DFT results

According to r2SCAN meta-GGA, KP4N7 [Pnma] has a N a-axis RMS displacement at 298 K of 0.078 Å, a square root of the b-axis mean-square displacement of N at 298 K of 0.073 Å and an rms displacement of N along c at 298 K of 0.074 Å.

According to r2SCAN meta-GGA, Be22Re [Fd-3m] has an average phonon frequency of the Re atoms of 160 cm⁻¹ and an average phonon frequency of the Be atoms of 509 cm⁻¹.

According to r2SCAN + spin-orbit coupling, electrons in the conduction band of SnBeAsP [Cc] (remark: The undoped crystal's own electrons and holes change the coefficient by 10 μV/K or more up to 10¹⁸ per cm³ at 900 K, and the second set's often at heavier doping and lower temperature too. Those values hang on the gap, and on giving electrons and holes the same relaxation time. r2SCAN usually makes a gap too narrow. HSE06 gives these bands a gap of 1.34 eV) has a thermopower at 300 K for a doping level of 1e+18 cm⁻³ of -452 μV/K, a thermopower at 300 K for a doping level of 1e+19 cm⁻³ of -258 μV/K, a thermopower at 300 K for a doping level of 1e+20 cm⁻³ of -96 μV/K and a thermopower at 300 K for a doping level of 1e+21 cm⁻³ of -40 μV/K.

According to HSE06 + spin-orbit coupling, mobile holes (h⁺) in ScBi3O7 [C222_1] has a maximum PF/τ at 300 K with a Seebeck coefficient of at least 100 μV/K in magnitude of 5.2 ×10¹⁰ W/(m K² s).

According to r2SCAN + spin-orbit coupling, In2SiS3 [P-1] has a Seebeck coefficient at zero doping and T = 900 K of -98 μV/K.

At the r2SCAN meta-GGA level, BeAg2SiS4 [I-4] shows a mean longitudinal optical phonon energy of 45 meV.

According to r2SCAN meta-GGA, kesterite SnBeCu2Se4 has a 11 component of the elastic stiffness tensor in Voigt notation of 95.1 GPa, a 12 component of the elastic stiffness tensor in Voigt notation of 54.5 GPa, a 13 component of the elastic stiffness tensor in Voigt notation of 54.8 GPa, a 33 component of the elastic stiffness tensor in Voigt notation of 94.6 GPa, a 44 component of the elastic stiffness tensor in Voigt notation of 41.7 GPa and a 66 component of the elastic stiffness tensor in Voigt notation of 42.3 GPa.

At the r2SCAN + spin-orbit coupling level, Sn3Sr5 [I4/mcm] (remark: The undoped crystal's own electrons and holes change the coefficient by 10 μV/K or more up to 10²¹ per cm³ at 300 K, up to 10²¹ at 600 K and up to 10²¹ at 900 K, and the second set's often at heavier doping and lower temperature too. Those values, of which some even have their sign reversed, hang on the overlap, and on giving electrons and holes the same relaxation time. r2SCAN can close a real gap. HSE06 gives these bands no gap) shows a ni at 300 K of 8.5e+19 cm⁻³, a ni at 600 K of 2e+20 cm⁻³ and a ni at 900 K of 3.6e+20 cm⁻³.

According to r2SCAN + spin-orbit coupling, ZrAl8C7 [R-3m] (remark: The undoped crystal's own electrons and holes change the coefficient by 10 μV/K or more up to 10²⁰ per cm³ at 300 K, up to 10²¹ at 600 K and up to 10²¹ at 900 K, and the second set's often at heavier doping and lower temperature too. Those values, of which some even have their sign reversed, hang on the overlap, and on giving electrons and holes the same relaxation time. r2SCAN can close a real gap. HSE06 gives these bands a gap of 0.30 eV) has an intrinsic Seebeck coefficient along the a axis at 300 K of -77 μV/K, an intrinsic Seebeck coefficient along the a axis at 600 K of -72 μV/K and an intrinsic Seebeck coefficient along the a axis at 900 K of -65 μV/K.

At the r2SCAN meta-GGA level, RhBiF6 [R-3] shows a frequency of the strongest IR mode of 457 cm⁻¹, an intensity of the strongest IR band of 1337 km/mol, an IR intensity summed over all modes of 3332 km/mol and a highest polar longitudinal optical phonon frequency of 581 cm⁻¹.

According to HSE06 + spin-orbit coupling, mobile holes (h⁺) in Bi3SbS6 [P2_1/m] has a thermopower at 900 K for a doping level of 1e+18 cm⁻³ of 636 μV/K, a thermopower at 900 K for a doping level of 1e+19 cm⁻³ of 546 μV/K, a thermopower at 900 K for a doping level of 1e+20 cm⁻³ of 350 μV/K and a thermopower at 900 K for a doping level of 1e+21 cm⁻³ of 161 μV/K.

At the r2SCAN meta-GGA level, Hf3N4 [Fd-3m] (at 600 K) shows a phonon frequency below which 50% of the heat is carried for a grain size of 100 nm of 84 cm⁻¹ and a phonon frequency below which 90% of the heat is carried for a grain size of 100 nm of 302 cm⁻¹.